Calculated properties

formula & space group & case & measured & theory & result \\
\hline
Li$_6$CSe & P-6m2 & - & - & PBEsol & mass per unit volume 2.119 g cm⁻³; d$_{min}$(Li–first shell) 2.063 Å \\
Au$_5$Pt$_3$ & P4mm & - & - & PBE & mass per unit volume 19.17 g cm⁻³; ⟨d$_{NN}$⟩ 2.846 Å; lattice constant a 2.861 Å; lattice constant c 16.61 Å; mean radius of the first coordination shell around the platinum site 2.917 Å \\
NbTlCs$_4$Br$_{12}$ & R-3m & - & - & PBE & mass per unit volume 4.052 g cm⁻³; ⟨d$_{NN}$⟩ 2.898 Å; lattice constant a 8.026 Å; lattice constant c 39.40 Å; mean distance between the thallium site and the 6 closest atoms 2.810 Å \\
SnVTe$_4$ & P-3m1 & - & - & PBE+D3(BJ) & mass per unit volume 6.857 g cm⁻³; ⟨d$_{NN}$⟩ 2.829 Å; lattice constant a 3.957 Å; lattice constant c 12.14 Å; mean distance between the tellurium site and the 3 closest atoms 2.829 Å \\
Ge & R-3 & 8 GPa & Ge (α, Fd-3m) at ambient pressure: density = 5.32 g/cm³ & PBEsol & mass per unit volume 6.502 g cm⁻³; ⟨d$_{NN}$⟩ 2.404 Å; d$_{min}$(Ge–any atom) 2.404 Å \\
Ir$_8$Nb$_3$Ti & P-4m2 & - & - & PBE & mass per unit volume 15.95 g cm⁻³; ⟨d$_{NN}$⟩ 2.725 Å; lattice constant a 5.159 Å; lattice constant c 7.292 Å; mean distance between the iridium site and the 6 closest atoms 2.579 Å \\
GaPO$_4$ & I-4 & - & GaPO4 (trigonal, P3121): density = 3.567 g/cm³ & r²SCAN & mass per unit volume 3.049 g cm⁻³; ⟨d$_{NN}$⟩ 1.580 Å; lattice constant a 4.914 Å; lattice constant c 7.430 Å; mean distance between the gallium site and the 4 closest atoms 1.826 Å \\
BeZn3S4 & P3m1 & - & - & PBEsol & mass per unit volume 3.846 g cm⁻³; ⟨d$_{NN}$⟩ 2.236 Å; lattice constant a 3.693 Å; lattice constant c 12.19 Å; mean distance between the beryllium site and the 4 closest atoms 2.189 Å \\
Sn$_2$LaCaO$_6$ & R32 & - & - & PBE & mass per unit volume 5.956 g cm⁻³; ⟨d$_{NN}$⟩ 2.195 Å; lattice constant a 5.889 Å; lattice constant c 14.27 Å; mean distance between the calcium site and the 3 closest atoms 2.338 Å \\
cubic InN & - & 3 GPa & InN (cubic, F-43m) at ambient pressure: density = 6.97 g/cm³ (X-ray) & PBE & mass per unit volume 6.806 g cm⁻³; ⟨d$_{NN}$⟩ 2.169 Å; d$_{min}$(In–any atom) 2.169 Å \\
α-W & - & - & density = 19.3 g/cm³ (cubic), a = 3.16 Å (bcc, 298 K) & PBEsol & mass per unit volume 19.41 g cm⁻³; ⟨d$_{NN}$⟩ 2.734 Å; lattice constant a 3.157 Å; mean distance between the tungsten site and the 8 closest atoms 2.734 Å \\
Al$_4$B$_4$N$_7$P & Pmm2 & - & - & r2SCAN+D3(BJ) & mass per unit volume 2.392 g cm⁻³; ⟨d$_{NN}$⟩ 1.600 Å; lattice constant a 2.870 Å; b 13.25 Å; lattice constant c 5.115 Å; mean distance between the phosphorus site and the 3 closest atoms 1.840 Å \\